In₂O₃ with an amorphous structure, O atom (bonded to 3 In; to 4 In without the defect; 3.65 Å from the defect) at an O vacancy holding two H (charge +2; as one H on metal and a hydroxyl; the missing O was bonded to 4 In; nearest metals In at 2.0 Å, In at 2.3 Å, In at 2.4 Å, In at 2.9 Å and In at 4.0 Å) by LAK on r²SCAN geometries (remark: such values missed their lab check; a learned potential made the glass; the sign means little, as η is near 1) -> ¹⁷O C_Q -4.23 MHz
non-crystalline In–Ga–Zn oxide with [In]:[Ga]:[Zn] = 3:1:1, O atom (of a hydroxyl; neighbours Ga at 1.93 Å (which has 4 O), Zn at 2.08 Å (5 O), In at 2.22 Å (6 O); H at 1.015 Å; 1.01 Å from the defect) at interstitial H (charge -1; as a hydroxyl; nearest metals Ga at 2.4 Å, Zn at 2.5 Å, In at 2.6 Å, In at 2.8 Å and In at 2.9 Å) by LAK on r²SCAN geometries (remark: such values missed their lab check; a learned potential made the glass; it may ionize in a larger cell; metals trap two of the electrons, and in HSE06 such forms are almost never as stable as charge +1; includes a lasting rearrangement of the glass) -> ¹⁷O C_Q -3.75 MHz, electric-field-gradient (EFG) asymmetry η 0.46
amorphous indium-zinc oxide (2:1 In:Zn), O atom (bonded to 3 In; to 3 In and 1 Zn without the defect; 3.84 Å from the defect) at interstitial H (charge -1; as a hydroxyl; nearest metals In at 2.4 Å, In at 2.7 Å, In at 2.7 Å, In at 2.8 Å and Zn at 2.8 Å) by HSE06 on r²SCAN geometries (remark: such values missed their lab check; a learned potential made the glass; the structure isn't a minimum in HSE06; it may ionize in a larger cell; metals trap two of the electrons, and in HSE06 such forms are almost never as stable as charge +1) -> ¹⁷O C_Q -4.70 MHz
a-InGaZnO₄ obtained at a quenching rate of 3 K ps⁻¹, O atom (bonded to 1 In, 1 Ga and 1 Zn; 3.33 Å from the defect) at an O vacancy with one H 3.6 Å away (charge -1; as H on metal; the missing O was bonded to 2 In and 1 Zn; the metals nearest to the vacant site are Zn at 1.4 Å, Ga at 1.5 Å, In at 2.4 Å, Zn at 2.9 Å and Zn at 3.5 Å) by HSE06 on r²SCAN geometries (remark: such values missed their lab check; a learned potential made the glass; metals trap two of the electrons, and in HSE06 such forms are almost never as stable as charge +1) -> ¹⁷O C_Q 5.44 MHz